Within r2SCAN+rVV10, Be-Ti codoped zincblende AlN with 25% and 25% of the cations replaced, respectively (0 GPa, Al24Be12Ti12N48 quasirandom supercell, single configuration) (remark: not checked against measurements) is found to have a unit-cell parameter a of 4.339 angstrom.